Relaxed structures from a DFT study of these cases:
- C on O's site with added H near the interface of amorphous HfO2 on amorphous InGaZn4O7
- C on O's site near the interface of amorphous HfO2 on amorphous InGaZn4O7

They can include metastable forms and reference structures, such as a clean host or a free molecule. Learned potentials proposed many of the starting structures, and made any amorphous part.

A periodic cell (CGa11HHf40In11O156Zn44, charge +3), relaxed in HSE06:
264
Lattice="11 0 0 0 11 0 0 0 26.5684" pbc="T T T"
O 4.391 8.584 0.097
O 2.975 6.451 0.528
O 10.963 7.129 0.506
O 9.707 9.499 0.83
In 1.476 2.491 0.875
O 6.749 8.981 0.924
Zn 0.158 10.788 1.003
Zn 7.322 7.109 1.07
O 6.14 5.55 1.293
Zn 2.801 8.355 1.269
O 1.273 4.481 1.38
Zn 5.856 1.786 1.465
O 1.817 9.932 1.507
In 7.984 10.506 1.537
O 5.11 10.971 1.55
Zn 4.359 5.994 1.888
O 10.834 1.569 1.993
Zn 3.264 0.001 2.233
O 7.773 1.416 2.241
Zn 10.148 7.9 2.152
O 2.578 1.809 2.506
Zn 5.539 9.162 2.5
O 5.326 3.21 2.636
Ga 9.261 2.33 2.736
O 8.832 4.086 2.658
Zn 6.852 4.339 2.679
O 4.205 7.835 2.737
O 8.402 7.213 2.762
Zn 1.426 5.187 3.121
O 3.387 5.464 3.589
O 7.02 9.952 3.599
Zn 0.912 1.775 3.745
O 0.059 6.461 3.681
In 3.657 3.193 3.755
O 10.198 9.118 3.928
In 8.972 5.648 4.091
O 3.911 10.506 4.083
O 1.633 3.524 4.314
Zn 5.7 0.181 4.434
Ga 3.648 7.165 4.384
Zn 8.157 8.592 4.38
O 9.873 1.805 4.475
O 7.009 4.799 4.608
O 2.147 8.286 4.666
Zn 10.03 10.875 4.749
Ga 0.347 7.909 4.794
O 4.877 2.053 5.132
O 1.192 0.239 5.191
Ga 2.66 9.98 5.266
Zn 6.261 3.323 5.528
O 4.937 7.377 5.642
Zn 0.872 4.595 5.741
O 8.146 7.122 5.67
O 9.898 4.875 5.833
Zn 6.393 6.125 5.947
Zn 9.448 2.97 6.086
O 8.892 10.387 6.229
O 5.936 10.8 6.41
O 10.956 7.894 6.578
O 2.051 5.775 6.651
Zn 5.254 8.943 6.734
Ga 1.078 1.244 6.756
Zn 4.522 1.188 6.836
O 7.673 2.322 6.805
O 0.362 2.895 6.826
Ga 7.601 0.417 6.983
O 5.399 4.561 6.977
O 3.274 9.586 6.98
In 9.378 6.497 7.284
Zn 3.674 5.238 7.506
Zn 10.168 9.498 7.483
O 2.716 1.088 7.589
O 0.018 0.254 7.914
Zn 1.502 7.224 7.911
O 7.82 5.252 8.171
Zn 0.845 4.091 8.334
O 6.253 8.184 8.287
In 6.534 3.489 8.462
O 5.156 1.882 8.591
O 10.901 5.805 8.622
Ga 2.508 10.324 8.585
O 7.546 0.074 8.813
O 9.364 8.295 8.819
O 2.671 4.037 8.989
O 3.395 6.803 8.955
O 1.284 8.943 9.006
Zn 3.243 2.219 9.293
Zn 4.579 8.248 9.363
O 10.736 2.834 9.529
Ga 0.128 0.999 9.586
In 6.795 6.226 9.613
Zn 5.669 0.345 9.654
In 7.669 9.138 9.695
O 4.081 10.133 9.708
O 1.884 0.645 10.008
O 5.371 4.754 10.096
Zn 8.152 1.129 10.444
Ga 10.321 5.533 10.372
O 7.194 2.803 10.485
In 3.328 5.407 10.5
In 10.965 8.745 10.64
C 10.743 3.572 10.746
O 9.931 0.264 10.771
O 6.21 7.837 10.755
O 8.474 5.758 10.975
H 0.759 3.525 11.149
O 3.856 2 11.208
O 0.285 6.784 11.338
O 6.822 10.798 11.289
Zn 5.451 3.172 11.444
O 8.954 8.704 11.46
In 3.232 10.91 11.626
O 9.87 3.028 11.667
Zn 8.181 3.968 11.75
O 1.516 9.647 12.041
O 2.221 4.63 12.12
O 3.852 6.686 12.169
Zn 10.332 1.317 12.439
Zn 2.469 2.695 12.419
Ga 5.341 7.761 12.354
Zn 8.479 7.082 12.47
O 4.388 9.293 12.559
Zn 8.394 10.142 12.558
Zn 2.636 8.18 12.706
Zn 0.775 5.801 13.031
Zn 5.862 10.885 13.118
O 5.05 4.03 13.17
O 1.001 1.504 13.325
O 6.568 7.012 13.492
O 4.01 0.598 13.576
O 8.919 0.754 13.618
Zn 3.469 5.181 13.6
O 6.394 1.772 13.727
O 8.062 3.989 13.695
O 9.687 6.484 13.832
Zn 0.98 10.51 13.782
O 10.213 9.679 14.048
Zn 6.39 5.003 14.098
O 1.626 7.349 14.092
O 7.119 9.627 14.14
O 2.846 3.018 14.318
Ga 8.059 2.191 14.412
O 0.31 4.568 14.511
Zn 10.777 7.927 14.554
Hf 4.728 2.385 14.675
Hf 0.94 2.756 15.073
Hf 9.39 5.028 15.211
Zn 3.917 10.397 15.187
Hf 8.771 10.236 15.346
O 9.575 2.935 15.436
O 3.327 5.796 15.411
Hf 6.642 7.881 15.447
O 1.996 10.094 15.357
O 4.421 8.493 15.525
O 7.39 5.759 15.606
O 8.574 8.23 15.918
O 5.227 3.88 16.007
O 7.862 1.036 16.089
Hf 2.528 7.579 16.055
O 4.861 0.977 16.157
O 0.291 1.3 16.322
O 0.573 8.134 16.401
O 2.046 3.259 16.709
O 6.418 9.589 16.831
O 9.755 5.915 16.968
O 5.728 6.929 17.042
O 9.925 10.143 16.95
Hf 3.444 4.632 17.061
Hf 1.068 10.429 17.152
Hf 9.338 2.046 17.366
Hf 6.228 0.528 17.533
Hf 6.655 5.095 17.456
O 8.029 3.649 17.617
Hf 9.99 7.893 17.597
O 2.919 8.918 17.626
O 2.573 6.272 17.823
Hf 4.869 8.561 17.903
O 2.266 0.689 18.069
O 10.606 3.524 18.064
Hf 1.247 2.312 18.466
O 4.975 4.569 18.479
O 10.596 1.008 18.646
O 7.967 0.891 18.69
O 7.777 6.117 18.8
O 8.596 8.777 18.816
O 0.241 9.309 18.838
O 5.122 10.35 18.765
O 2.507 3.919 19.091
Hf 9.555 5.033 19.073
O 0.049 6.654 19.066
O 5.509 1.829 19.212
Hf 9.493 10.584 19.594
O 5.621 7.761 19.697
Hf 1.744 5.732 19.912
Hf 4.367 3.455 20.089
O 8.763 3.517 20.259
Hf 7.707 7.742 20.297
Hf 4.489 0.151 20.443
O 0.942 2.137 20.52
O 2.686 7.527 20.524
Hf 1.257 8.989 20.521
O 2.553 10.493 20.509
Hf 7.313 2.057 20.592
O 0.001 4.683 20.624
O 9.076 1.093 20.995
O 8.988 6.381 20.956
O 3.554 1.829 21.107
O 6.054 3.665 21.092
O 3.557 5.091 21.12
O 0.038 10.521 21.104
O 8.645 9.444 21.167
O 6.283 0.461 21.348
Hf 10.269 2.743 21.449
Hf 4.681 7.467 21.537
O 4.655 9.569 21.774
Hf 1.741 0.843 21.867
O 0.031 8.068 22.014
O 6.705 8.173 22.127
O 1.36 5.955 22.25
Hf 10.22 5.918 22.443
O 5.805 6.016 22.464
O 7.586 2.504 22.684
Hf 9.856 9.951 22.778
O 10.954 1.232 22.913
O 1.724 3.247 22.941
O 1.807 9.722 22.912
Hf 6.364 10.124 22.867
Hf 2.901 4.73 23.045
O 10.241 3.948 23.067
Hf 6.498 4.205 23.057
O 3.584 7.324 23.246
Hf 1.543 7.72 23.438
O 8.248 5.51 23.477
O 8.189 10.875 23.501
O 4.584 3.572 23.632
O 8.862 8.301 23.735
O 2.481 1.018 23.769
Hf 7.139 7.166 24.022
O 5.649 0.591 24.211
O 10.951 6.741 24.437
Hf 0.523 2.492 24.504
O 5.911 8.863 24.524
Hf 7.727 1.521 24.64
O 10.853 9.667 24.635
O 2.445 5.756 24.742
Zn 9.125 4.165 24.848
Hf 4.036 1.967 24.896
Hf 1.879 10.447 24.93
O 9.531 2.084 25.021
O 7.205 3.577 24.995
O 5.629 6.056 25.097
O 2.201 8.444 25.238
Hf 3.973 7.18 25.352
O 2.369 2.953 25.613
O 10.947 4.157 25.634
Hf 9.863 8.138 25.599
O 3.64 0.084 25.805
O 8.164 7.112 25.869
O 0.828 0.891 25.995
Hf 5.494 10.198 26.129
O 7.25 0.36 26.266
Zn 5.936 4.419 26.258
Hf 1.095 5.658 26.322
O 5.135 2.618 26.396

A periodic cell (CGa11Hf40In11O156Zn44, charge +4), relaxed in r2SCAN:
263
Lattice="11 0 0 0 11 0 0 0 26.5684" pbc="T T T"
O 4.398 8.545 0.15
O 10.945 7.083 0.508
O 2.961 6.43 0.604
O 9.724 9.462 0.812
In 1.456 2.444 0.885
O 6.761 8.958 0.942
Zn 0.173 10.737 1.019
Zn 7.319 7.088 1.061
O 6.16 5.517 1.284
Zn 2.798 8.314 1.322
O 1.254 4.435 1.415
Zn 5.846 1.76 1.485
In 8.012 10.492 1.539
O 1.818 9.887 1.569
O 5.114 10.944 1.562
Zn 4.384 5.945 1.912
O 10.822 1.508 2.02
Zn 10.143 7.895 2.136
O 7.76 1.411 2.242
Zn 3.276 10.964 2.25
O 2.573 1.767 2.532
Zn 5.56 9.142 2.518
O 5.314 3.205 2.633
O 8.844 4.069 2.638
Zn 6.868 4.295 2.657
Ga 9.26 2.308 2.754
O 8.397 7.22 2.757
O 4.25 7.801 2.767
Zn 1.438 5.178 3.13
O 3.381 5.443 3.622
O 7.027 9.957 3.616
O 0.066 6.447 3.69
Zn 0.915 1.726 3.757
In 3.652 3.167 3.775
O 10.193 9.121 3.916
In 8.969 5.644 4.066
O 3.913 10.497 4.112
O 1.617 3.484 4.338
Zn 5.709 0.173 4.448
Ga 3.654 7.156 4.395
Zn 8.16 8.607 4.398
O 9.87 1.806 4.509
O 7.009 4.787 4.588
O 2.152 8.275 4.687
Ga 0.344 7.918 4.784
Zn 10.031 10.871 4.751
O 4.904 2.024 5.146
O 1.171 0.23 5.249
Ga 2.655 9.978 5.293
Zn 6.28 3.308 5.516
Zn 0.815 4.585 5.684
O 8.119 7.129 5.668
O 4.881 7.32 5.728
O 9.873 4.876 5.833
Zn 6.391 6.117 5.91
Zn 9.436 2.971 6.112
O 8.894 10.353 6.228
O 5.934 10.769 6.438
O 10.966 7.911 6.58
O 1.978 5.686 6.748
Zn 4.529 1.172 6.847
Ga 1.051 1.278 6.798
O 7.674 2.313 6.817
Zn 5.253 8.919 6.757
O 0.329 2.933 6.93
Ga 7.612 0.4 6.99
O 5.438 4.577 6.964
O 3.282 9.552 7.002
In 9.366 6.517 7.272
Zn 3.727 5.283 7.457
Zn 10.185 9.521 7.504
O 2.713 1.078 7.597
Zn 1.517 7.281 7.893
O 10.921 0.348 7.965
Zn 1.005 4.288 8.223
O 7.886 5.224 8.234
O 6.255 8.146 8.315
In 6.552 3.491 8.473
O 5.171 1.873 8.603
O 10.886 5.846 8.633
Ga 2.538 10.323 8.59
O 7.559 0.077 8.821
O 9.367 8.311 8.835
O 2.764 4.028 8.941
O 3.377 6.819 8.917
O 1.246 8.994 8.967
Zn 3.265 2.216 9.301
Zn 4.566 8.237 9.4
Zn 5.65 0.324 9.649
In 6.76 6.251 9.59
Ga 0.158 0.967 9.661
In 7.641 9.142 9.731
O 4.075 10.114 9.736
O 0.092 2.933 9.813
O 1.912 0.649 10.019
O 5.385 4.731 10.085
Ga 10.229 5.664 10.343
Zn 8.068 1.102 10.5
O 7.275 2.844 10.546
In 3.321 5.386 10.469
In 10.932 8.763 10.622
C 10.506 3.674 10.68
O 9.89 0.373 10.829
O 6.162 7.835 10.807
O 8.429 5.812 11.019
O 3.853 2.02 11.224
O 0.282 6.808 11.321
O 6.76 10.777 11.265
Zn 5.474 3.161 11.47
O 8.931 8.691 11.453
O 9.995 3.174 11.733
In 3.222 10.929 11.672
Zn 8.098 4.059 11.842
O 2.073 4.609 12.022
O 1.444 9.697 12.013
O 3.78 6.689 12.12
Zn 2.389 2.714 12.354
Ga 5.285 7.76 12.409
Zn 10.331 1.319 12.519
Zn 8.36 7.128 12.539
Zn 2.543 8.175 12.585
O 4.296 9.272 12.628
Zn 8.484 10.113 12.612
Zn 0.716 5.872 13.034
O 5.043 4.11 13.125
Zn 5.858 10.872 13.099
O 1 1.537 13.357
Zn 3.392 5.176 13.518
O 4.01 0.618 13.607
O 8.845 0.833 13.606
O 6.357 1.832 13.581
O 6.483 7.019 13.592
O 8.034 4.044 13.762
O 9.627 6.442 13.811
Zn 0.905 10.467 13.806
O 1.497 7.491 14.022
O 7.095 9.578 13.988
O 10.094 9.737 13.998
O 2.865 3.096 14.247
Zn 6.315 5.065 14.213
Ga 7.996 2.263 14.405
Hf 4.73 2.425 14.597
O 0.35 4.694 14.56
Zn 10.565 7.975 14.556
Hf 0.996 2.875 15.08
Hf 9.417 5.022 15.276
O 3.253 5.943 15.267
Zn 3.91 10.51 15.28
O 9.69 2.938 15.396
O 1.979 10.095 15.365
Hf 8.591 10.364 15.388
Hf 6.703 7.968 15.544
O 7.469 5.83 15.67
O 4.409 8.647 15.801
O 5.255 4.039 15.887
Hf 2.444 7.796 15.899
O 8.709 8.253 15.915
O 7.759 1.275 16.047
O 4.86 1.092 16.143
O 0.462 8.179 16.342
O 0.523 1.506 16.453
O 6.848 9.844 16.54
O 2.102 3.49 16.701
O 9.875 10.675 16.807
Hf 3.551 4.808 16.933
O 9.876 5.859 17.082
O 5.803 7.02 17.106
Hf 1.117 10.557 17.238
Hf 9.452 1.945 17.302
Hf 6.235 0.519 17.486
Hf 6.71 5.096 17.464
O 8.108 3.688 17.593
Hf 10.016 7.806 17.626
O 3.087 6.63 17.665
O 2.587 9.054 17.704
O 2.406 0.8 18.117
O 10.604 3.493 18.107
Hf 4.456 8.204 18.082
O 5.01 4.503 18.432
Hf 1.316 2.405 18.466
O 5.098 10.133 18.533
O 7.991 0.896 18.656
O 10.702 1.01 18.704
O 8.562 8.758 18.721
O 0.077 9.394 18.692
O 7.807 6.106 18.802
O 2.502 4.049 19.121
Hf 9.494 4.91 19.122
O 5.486 1.732 19.161
O 0.358 6.877 19.224
Hf 9.475 10.581 19.546
O 5.588 7.619 19.735
Hf 4.358 3.388 20.054
Hf 4.446 0.016 20.248
Hf 1.735 5.641 20.224
O 8.733 3.446 20.276
Hf 7.7 7.726 20.261
Hf 1.17 8.782 20.285
O 2.528 10.306 20.392
O 1.01 2.127 20.546
O 2.775 7.484 20.528
Hf 7.293 1.957 20.578
O 10.955 4.659 20.635
O 8.991 6.368 20.947
O 9.085 1.021 21.002
O 3.569 1.686 21.024
O 0.088 10.394 21.049
O 6.038 3.58 21.071
O 8.706 9.358 21.084
O 6.275 0.305 21.203
O 3.619 5.021 21.198
Hf 10.303 2.667 21.453
Hf 4.695 7.408 21.578
O 4.604 9.51 21.723
Hf 1.765 0.666 21.805
O 0.085 8.003 21.973
O 6.713 8.166 22.118
O 1.386 5.891 22.297
Hf 10.149 5.931 22.529
O 5.86 5.963 22.502
O 7.552 2.382 22.664
Hf 9.866 9.858 22.713
Hf 6.262 10.11 22.841
O 10.991 1.173 22.857
O 1.764 3.282 22.994
O 1.861 9.703 22.958
O 10.244 3.905 23.053
Hf 6.529 4.119 23.056
Hf 2.993 4.699 23.146
O 3.59 7.232 23.284
Hf 1.576 7.716 23.426
O 8.258 5.433 23.506
O 8.158 10.731 23.456
O 8.96 8.101 23.619
O 4.638 3.501 23.658
O 2.45 1.003 23.758
Hf 7.132 7.126 23.994
O 5.637 0.551 24.194
Hf 0.581 2.428 24.472
O 0.004 6.686 24.457
O 5.877 8.803 24.52
Hf 7.761 1.417 24.609
O 10.839 9.614 24.594
O 2.494 5.682 24.838
Hf 4.042 1.91 24.914
Zn 9.157 4.05 24.856
Hf 1.883 10.409 24.94
O 9.568 1.983 24.956
O 7.233 3.485 24.989
O 5.634 6.007 25.121
O 2.205 8.402 25.256
Hf 3.98 7.135 25.407
O 2.393 2.897 25.637
O 10.968 4.074 25.647
Hf 9.884 8.086 25.578
O 3.648 0.029 25.809
O 8.142 7.144 25.848
O 0.83 0.839 26.013
Hf 5.503 10.141 26.141
O 7.268 0.295 26.246
Zn 5.959 4.362 26.25
Hf 1.091 5.605 26.349
O 5.149 2.573 26.409

A periodic cell (CGa11Hf40In11O156Zn44, charge +3, net moment 1 μB), relaxed in r2SCAN:
263
Lattice="11 0 0 0 11 0 0 0 26.5684" pbc="T T T"
O 4.407 8.532 0.13
O 10.939 7.088 0.516
O 2.964 6.409 0.591
O 9.72 9.468 0.823
In 1.462 2.453 0.899
O 6.748 8.966 0.961
Zn 0.157 10.749 1.04
Zn 7.318 7.101 1.072
O 6.165 5.525 1.274
Zn 2.817 8.305 1.322
O 1.215 4.442 1.403
O 1.848 9.905 1.447
Zn 5.831 1.772 1.504
In 8.005 10.493 1.564
O 5.116 10.951 1.558
Zn 4.384 5.919 1.916
O 10.814 1.516 2.018
O 7.749 1.425 2.237
Zn 10.134 7.886 2.157
Zn 3.272 10.968 2.237
O 2.568 1.765 2.538
Zn 5.552 9.146 2.55
O 5.274 3.244 2.601
O 8.833 4.076 2.638
Zn 6.856 4.298 2.665
Ga 9.25 2.317 2.763
O 8.381 7.228 2.763
O 4.241 7.793 2.75
Zn 1.413 5.177 3.126
O 3.362 5.444 3.608
O 7.027 9.967 3.621
O 0.049 6.461 3.671
Zn 0.903 1.732 3.767
In 3.644 3.173 3.795
O 10.195 9.127 3.911
In 8.95 5.651 4.076
O 3.913 10.485 4.088
O 1.599 3.494 4.325
Ga 3.64 7.152 4.388
Zn 8.162 8.632 4.443
Zn 5.703 0.184 4.456
O 9.864 1.806 4.509
O 6.992 4.786 4.587
O 2.144 8.284 4.654
Ga 0.339 7.916 4.785
Zn 10.036 10.873 4.767
O 4.904 2.027 5.139
O 1.17 0.233 5.241
Ga 2.657 9.979 5.285
Zn 6.291 3.305 5.544
Zn 0.814 4.588 5.694
O 8.113 7.125 5.672
O 4.885 7.331 5.697
O 9.87 4.878 5.83
Zn 6.381 6.118 5.922
Zn 9.436 2.973 6.124
O 8.883 10.314 6.218
O 5.93 10.766 6.433
O 10.965 7.9 6.577
O 1.99 5.689 6.733
Ga 1.049 1.275 6.801
O 7.678 2.298 6.81
Zn 5.247 8.913 6.761
Zn 4.533 1.175 6.852
O 0.332 2.935 6.925
Ga 7.614 0.384 6.986
O 5.442 4.578 6.976
O 3.28 9.546 6.989
In 9.361 6.512 7.285
Zn 3.723 5.268 7.473
Zn 10.196 9.511 7.515
O 2.711 1.069 7.593
Zn 1.516 7.268 7.898
O 10.894 0.358 7.954
Zn 1 4.274 8.235
O 7.904 5.201 8.248
O 6.249 8.125 8.304
In 6.561 3.475 8.487
O 5.167 1.864 8.61
O 10.901 5.843 8.64
Ga 2.54 10.313 8.585
O 7.554 0.064 8.819
O 9.37 8.294 8.836
O 2.759 4.019 8.945
O 3.36 6.811 8.924
O 1.234 8.997 8.951
Zn 3.263 2.207 9.306
Zn 4.565 8.221 9.398
Zn 5.647 0.304 9.647
In 6.755 6.232 9.592
Ga 0.148 0.955 9.659
In 7.637 9.12 9.721
O 4.068 10.099 9.739
O 0.082 2.927 9.821
O 1.905 0.645 10.014
O 5.373 4.723 10.103
Ga 10.228 5.663 10.347
Zn 8.061 1.096 10.489
In 3.312 5.382 10.48
O 7.27 2.838 10.565
In 10.928 8.759 10.623
C 10.505 3.674 10.688
O 9.882 0.369 10.834
O 6.143 7.826 10.804
O 8.43 5.807 11.03
O 3.845 2.014 11.233
O 0.277 6.804 11.338
O 6.76 10.773 11.277
Zn 5.464 3.158 11.478
O 8.921 8.682 11.463
In 3.222 10.921 11.671
O 10.003 3.179 11.751
Zn 8.096 4.057 11.847
O 2.057 4.607 12.034
O 1.448 9.691 12.025
O 3.769 6.681 12.148
Zn 2.374 2.707 12.345
Ga 5.279 7.753 12.411
Zn 10.321 1.314 12.517
Zn 8.366 7.12 12.544
Zn 2.535 8.168 12.596
Zn 8.452 10.118 12.593
O 4.299 9.269 12.656
Zn 0.711 5.858 13.042
O 5.037 4.105 13.146
Zn 5.842 10.866 13.095
O 0.988 1.53 13.365
Zn 3.382 5.167 13.537
O 4.001 0.618 13.626
O 8.834 0.818 13.607
O 6.346 1.825 13.592
O 6.475 7.018 13.605
O 8.025 4.046 13.773
O 9.622 6.431 13.832
Zn 0.907 10.468 13.808
O 1.497 7.476 14.044
O 7.088 9.574 14.004
O 10.097 9.735 14.016
O 2.856 3.094 14.235
Zn 6.312 5.066 14.218
Ga 7.988 2.258 14.396
Hf 4.718 2.422 14.602
O 0.351 4.693 14.591
Zn 10.569 7.969 14.551
Hf 0.995 2.862 15.079
Hf 9.415 5.002 15.286
O 3.239 5.926 15.3
Zn 3.915 10.5 15.279
O 9.686 2.909 15.359
O 1.988 10.075 15.368
Hf 8.585 10.363 15.376
Hf 6.7 7.966 15.547
O 7.47 5.841 15.677
O 4.392 8.636 15.834
O 5.254 4.035 15.907
Hf 2.436 7.778 15.918
O 8.704 8.257 15.925
O 7.747 1.269 16.045
O 4.854 1.09 16.158
O 0.52 1.469 16.428
O 0.457 8.205 16.352
O 6.84 9.839 16.547
O 2.137 3.44 16.688
O 9.847 10.679 16.827
Hf 3.557 4.784 16.963
O 9.892 5.884 17.078
O 5.804 7.021 17.12
Hf 1.109 10.546 17.217
Hf 9.45 1.93 17.274
Hf 6.234 0.512 17.486
Hf 6.718 5.113 17.47
O 8.134 3.709 17.556
Hf 9.998 7.831 17.621
O 3.087 6.61 17.702
O 2.567 9.037 17.743
O 10.627 3.495 17.972
O 2.383 0.788 18.115
Hf 4.449 8.199 18.099
Hf 1.313 2.405 18.461
O 5.04 4.507 18.452
O 5.089 10.13 18.539
O 7.983 0.904 18.664
O 10.675 1.055 18.717
O 8.549 8.773 18.73
O 0.062 9.422 18.689
O 7.838 6.108 18.804
O 2.55 4.042 19.079
Hf 9.533 4.877 19.058
O 5.482 1.73 19.171
O 0.394 6.927 19.231
Hf 9.474 10.603 19.548
O 5.613 7.623 19.742
Hf 4.372 3.381 20.058
O 8.764 3.43 20.229
Hf 1.75 5.646 20.183
Hf 4.466 0.02 20.258
Hf 7.726 7.721 20.265
Hf 1.192 8.791 20.251
O 0.057 4.551 20.433
O 2.553 10.311 20.407
O 1.061 2.097 20.536
O 2.806 7.504 20.534
Hf 7.314 1.966 20.589
O 9.042 6.374 20.947
O 9.104 1.035 21.02
O 0.118 10.408 21.04
O 3.604 1.682 21.065
O 6.056 3.595 21.069
O 8.74 9.358 21.089
O 6.312 0.287 21.186
O 3.602 5.004 21.196
Hf 10.351 2.706 21.425
Hf 4.71 7.424 21.576
O 4.62 9.515 21.739
Hf 1.784 0.667 21.82
O 0.113 8.051 21.984
O 6.739 8.176 22.125
O 1.344 5.898 22.259
O 5.87 5.973 22.487
Hf 10.078 6.072 22.623
O 7.526 2.378 22.671
Hf 9.91 9.878 22.695
O 10.994 1.177 22.849
Hf 6.281 10.119 22.842
O 1.706 3.264 22.968
O 10.2 4.007 22.954
O 1.882 9.721 22.998
Hf 6.503 4.123 23.065
Hf 2.935 4.684 23.12
O 3.604 7.229 23.283
Hf 1.607 7.726 23.414
O 8.22 5.437 23.548
O 8.179 10.703 23.472
O 4.604 3.512 23.646
O 9.025 7.998 23.568
O 2.429 1.016 23.795
Hf 7.118 7.139 23.999
O 5.654 0.568 24.184
Hf 0.594 2.391 24.487
O 0.05 6.716 24.497
O 5.897 8.818 24.517
Hf 7.76 1.409 24.608
O 10.825 9.631 24.604
Zn 9.168 4.033 24.796
O 2.49 5.673 24.817
Hf 4.05 1.916 24.918
O 9.575 1.994 24.926
O 7.229 3.47 24.987
Hf 1.894 10.4 24.986
O 5.644 5.999 25.108
O 2.211 8.387 25.258
Hf 3.979 7.111 25.407
O 2.402 2.903 25.645
O 10.979 4.083 25.592
Hf 9.897 8.104 25.601
O 3.67 0.031 25.804
O 8.134 7.207 25.846
O 0.827 0.849 26.023
O 7.286 0.284 26.242
Hf 5.516 10.136 26.154
Zn 5.98 4.358 26.26
Hf 1.085 5.612 26.334
O 5.156 2.571 26.407
